Simulation summary

1. LiSbSe2 [R-3m]: r2SCAN meta-GGA bulk modulus B0 42 GPa
2. orthorhombic K2FeO4 (potassium ferrate) [Pnma]: r2SCAN+U bulk modulus B0 32 GPa
3. cubic Tc2VTi [Fm-3m]: r2SCAN meta-GGA bulk modulus B0 243 GPa
4. cubic Al3Ni4Mn [Im-3m]: r2SCAN meta-GGA bulk modulus B0 170 GPa
5. triclinic Fe5Mn2 [P-1]: r2SCAN meta-GGA bulk modulus B0 122 GPa
6. α-calcium fluoride: r2SCAN+rVV10 bulk modulus B0 93 GPa; vs measured: bulk modulus = 84.5 GPa (fluorite, 298 K, adiabatic, from single-crystal elastic constants, pulse ultrasonic)
7. triclinic Mn3NiY4O12 [P-1]: r2SCAN meta-GGA bulk modulus B0 187 GPa
8. tetragonal Mn2ErGe2 [I4/mmm]: r2SCAN meta-GGA bulk modulus B0 87 GPa
9. monoclinic Sr(SCN)2 (strontium thiocyanate) [C2/c]: r2SCAN+rVV10 bulk modulus B0 30 GPa
10. Hf4TaOs5 [P4/mmm]: r2SCAN meta-GGA bulk modulus B0 248 GPa
11. Y12Al3O5 [Ia-3d]: r2SCAN meta-GGA bulk modulus B0 72 GPa
12. monoclinic Ta2Mg2O7 [P2_1/c]: r2SCAN meta-GGA bulk modulus B0 143 GPa
13. orthorhombic PtTh [Cmcm]: r2SCAN meta-GGA bulk modulus B0 130 GPa
14. tetragonal SnSr3Cl8 [I4/mmm]: r2SCAN+rVV10 bulk modulus B0 41 GPa
15. orthorhombic GaNb4C2 [Cmcm]: r2SCAN meta-GGA bulk modulus B0 224 GPa
16. orthorhombic AlTi4Ge6Si [Pmm2]: r2SCAN meta-GGA bulk modulus B0 120 GPa
17. Hf2ZrSi2 [P4/mbm]: r2SCAN meta-GGA bulk modulus B0 145 GPa
18. K3SbO4 [P2/c]: r2SCAN meta-GGA bulk modulus B0 56 GPa
19. monoclinic GaScO3 [C2/m]: r2SCAN meta-GGA bulk modulus B0 161 GPa
20. monoclinic ordered V3W1.5Mo0.5 [P2_1/m]: GGA-PBEsol bulk modulus B0 244 GPa
21. triclinic Ti2Cr2LaCa3O12 [P1]: r2SCAN meta-GGA bulk modulus B0 194 GPa
22. tetragonal Ni15Mn4Hf [P4/mmm]: r2SCAN meta-GGA bulk modulus B0 191 GPa
23. tetragonal TiSc4N5 [I4/mmm]: r2SCAN meta-GGA bulk modulus B0 226 GPa
24. Sr4H7 [P-43m]: r2SCAN meta-GGA bulk modulus B0 33 GPa